First-principles data

formula; space group; system; functional; result
AlCTi₂; #194; interstitial argon diffusion, on the way Ar takes a site of Al and pushes that atom out, at the highest saddle for diffusion in three dimensions, Ar next to 3 Ti and 1 C and 3 Al, host C displaced off the lattice sites; r²SCAN; "shortest Ar-Ti distance 2.19 Å; shortest Ar-C distance 2.60 Å; shortest Ar-Al distance 2.75 Å; distance of Ar from the nearest ideal C site (a vacated one) 1.74 Å; length of Ar's hop 2.33 Å"
titanium disilicide (TiSi₂); #63; interstitial argon diffusion, migration through the Si site with Ar kicking out its occupant, at the energy maximum of the 3D diffusion pathway, Ar adjacent to 3 Ti and 4 Si, off-lattice host Si; r²SCAN; "shortest Ar-Ti distance 2.22 Å; shortest Ar-Si distance 2.26 Å; distance of Ar from the nearest ideal Si site (a vacated one) 1.29 Å"